## ScBi2AlO6 (scandium bismuth aluminum oxide) in R3, no. 146
PBEsol results
effective mass of electrons: 0.96 m_0

## Pb3ZrTi2O9 (lead zirconium titanium oxide) in Cmmm, no. 65
PBE results
effective mass of electrons: 0.69 m_0

## scandium aluminate in R32, no. 155, +1.5% biaxial strain in the (11-20) plane
PBEsol results
effective mass of electrons: 1.66 m_0

## ordered In0.5Sc0.5N in P-4m2, no. 115
PBEsol results
effective mass of electrons: 0.27 m_0